Calculated properties

When BaPd₂Al₃ (space group Cmcm, #63) is calculated with mBEEF, the N(E) within ~0.4 eV of EF is 0.424 states/eV per atom.

We ran DFT (PBEsol) on a neutral tungsten monovacancy (next to 1 Ga and 9 Si) in W₂GaSi₃ (space group P4mm, #99) (24-atom cell) and found that its N(E) within ~0.4 eV of EF is 0.336 states/eV per atom.

We ran DFT (PBEsol) on Zr₅Ru (space group C2/m, #12) and found that its N(E) within ~0.4 eV of EF is 1.151 states/eV per atom.

We ran r2SCAN+SOC on a neutral aluminum monovacancy (next to 6 Al, 3 Mo and 3 Nb) in Nb₂MoAlC₂ (space group P3m1, #156) (48-atom cell) and found that its N(E) within ~0.4 eV of EF is 0.403 states/eV per atom.

When CaCo2Ga3 (space group Cmcm) is calculated with DFT (r2SCAN), the N(E) within ~0.4 eV of EF is 0.643 states/eV per atom.

We ran r2SCAN+rVV10 on Mn3Cu3Se8 (space group R-3m) and found that its N(E) within ~0.4 eV of EF is 0.495 states/eV per atom, its spin polarisation near the Fermi level is 39.27 % and its largest local spin magnetic moment μ_spin is 3.662 μB.

When a substitutional sulfur impurity at the phosphorus site in SmRu₂P₂ (space group I4/mmm, #139) (10% S) is calculated with DFT (PBEsol), the N(E) within ~0.4 eV of EF is 1.722 states/eV per atom, the spin polarisation near the Fermi level is 77.03 %, the total spin magnetic moment of the cell is 28.77 μB and the largest local spin magnetic moment μ_spin is 5.559 μB.

We ran vdW-DF3-opt2 on BaIrRhB₂ (space group I4̄m2, #119) and found that its N(E) within ~0.4 eV of EF is 0.277 states/eV per atom.

When Sr₂InAu₃Ge₄ (space group P4̄m2, #115) is calculated with DFT (PBEsol), the N(E) within ~0.4 eV of EF is 0.301 states/eV per atom.

We ran PBEsol+SOC on PuNiC₂ (space group Amm2, #38) (remark: doubtful: the average over energy may be far from the value at the Fermi level itself, and can even change the other way) and found that its N(E) within ~0.4 eV of EF is 1.354 states/eV per atom.

We ran TM on V₄C₃ (space group Cmmm, #65) and found that its N(E) within ~0.4 eV of EF is 0.588 states/eV per atom.

When a substitutional gallium impurity at the arsenic site in Pd₇InSb₂As₂ (space group C2/m, #12) (1 in 8) is calculated with HISS, the N(E) within ~0.4 eV of EF is 0.272 states/eV per atom.